According to r2SCAN meta-GGA, LaNi3AuGa [P2/m] has a stiffness matrix element C<sub>46</sub> of -14.4 GPa. At the r2SCAN meta-GGA level, Nb<sub>2</sub>V<sub>2</sub>C<sub>3</sub> [C2/m, No. 12] shows an interband part of Im ε(ω) at a photon energy of 3 eV of 14 and an interband part of Im ε(ω) at a photon energy of 5 eV of 11. According to r2SCAN+rVV10, AuCl<sub>2</sub> [P-1, No. 2] has a conduction-band effective mass of 1.20 mₑ. At the r2SCAN+U+rVV10 level, InTiSnCl6 [C2] shows a V<sub>zz</sub>(In) of -2.24 ×10²¹ V/m², an asymmetry parameter of the electric field gradient at In of 0.28, an In quadrupolar coupling constant C<sub>Q</sub> (absolute value) of 41.8 MHz, a highest In NQR frequency of 6.92 MHz, a V<sub>zz</sub>(Ti) of 4.89 ×10²¹ V/m² and an asymmetry parameter of the electric field gradient at Ti of 0.04.